compound	symmetry	functional	result
CsLi5O3	Pmma	PBE	volume 13.6 Å³ per atom
AlEr$_2$Si$_2$	Immm, orthorhombic	PBE	density 6.98 g/cm³; energy above competing phases -15 meV/atom; states at Fermi level 0.51 per eV per atom
Cd$_3$Sr	P6$_3$/mmc, hexagonal	r2SCAN	volume 27.5 Å³ per atom
Ba$_7$O$_4$I$_6$	C2/m, monoclinic	HSE06	calculated least direct gap 2.56 eV